Simulation summary

Na6CSe in P-6m2, No. 187 / PBE / density of electronic states g(E) within roughly 0.2 eV on either side of the Fermi level: 0.218 states/eV per atom
rocksalt scandium monoselenide in Fm-3m, No. 225, +2.4% uniaxial strain along [111], other dimensions held / WC / density of electronic states g(E) within roughly 0.2 eV on either side of the Fermi level: 0.661 states/eV per atom / average Fermi velocity: 6.050 10⁵ m/s / total energy per atom referenced to zero strain: 4.524 meV per atom / uniaxial normal stress (compression negative): 2.767 GPa
CuS in P42/mmc, at 20 GPa / PBE (remark: doubtful) / density of electronic states g(E) within roughly 0.2 eV on either side of the Fermi level: 0.353 states/eV per atom
WReS3Te in P3m1 / r²SCAN+rVV10 / density of electronic states g(E) within roughly 0.2 eV on either side of the Fermi level: 0.292 states/eV per atom / spin polarization near E_F: 53.41 % / largest atomic spin magnetic moment: 0.690 μB